Task: estimate the SevenNet-0 (machine-learned potential) result for tetragonal Rh$_{8}$Pt in I4/mmm.
Answer: lowest zone-center optical phonon frequency (negative if imaginary) 85.30 cm⁻¹

Task: estimate the PET-OMAD-S (machine-learned potential) result for Nb4InB2P in P-6m2.
Answer: lowest zone-center optical phonon frequency (negative if imaginary) 76.34 cm⁻¹

Task: estimate the PBEsol result for Ge9C in R3m.
Answer: lowest zone-center optical phonon frequency (negative if imaginary) 46.53 cm⁻¹

Task: estimate the Stillinger-Weber (force field) result for tetragonal ordered Cd$_{0.4}$Hg$_{0.4}$Zn$_{0.2}$S in I$\bar{4}$m2.
Answer: lowest zone-center optical phonon frequency (negative if imaginary) 40.75 cm⁻¹

Task: estimate the PBEsol result for rhombohedral Ti$_{3}$Nb$_{2}$Al$_{2}$ in R$\bar{3}$m.
Answer: lowest zone-center optical phonon frequency (negative if imaginary) 117.0 cm⁻¹

Task: estimate the PET-OMAD-S (machine-learned potential) result for monoclinic Pd$_{8}$SbP$_{2}$ in C2/m.
Answer: lowest zone-center optical phonon frequency (negative if imaginary) 38.59 cm⁻¹

Q: What does PET-MAD-S 1.6 (machine-learned potential) give for rhombohedral ordered Cd$_{0.8}$Hg$_{0.2}$S$_{0.6}$Se$_{0.4}$ in R3m?
A: The lowest zone-center optical phonon frequency (negative if imaginary) is 19.58 cm⁻¹.

Task: estimate the PBEsol result for monoclinic Ga$_{2}$Si$_{2}$O$_{7}$ in C2/m.
Answer: lowest zone-center optical phonon frequency (negative if imaginary) 56.32 cm⁻¹

Q: What does PET-MAD-S 1.6 (machine-learned potential) give for orthorhombic Zr$_{2}$AuB$_{2}$ in Cmmm?
A: The lowest zone-center optical phonon frequency (negative if imaginary) is 88.47 cm⁻¹.

Task: estimate the SevenNet-l3i5 (machine-learned potential) result for monoclinic Ca$_{3}$Pd$_{4}$Sn$_{2}$ in C2/m.
Answer: lowest zone-center optical phonon frequency (negative if imaginary) 42.73 cm⁻¹

Task: estimate the PET-OMat-S (machine-learned potential) result for orthorhombic Co$_{2}$Al in Cmmm.
Answer: lowest zone-center optical phonon frequency (negative if imaginary) 92.52 cm⁻¹

Task: estimate the PBEsol result for trigonal K$_{2}$AlF$_{6}$ in P$\bar{3}$m1.
Answer: lowest zone-center optical phonon frequency (negative if imaginary) 36.34 cm⁻¹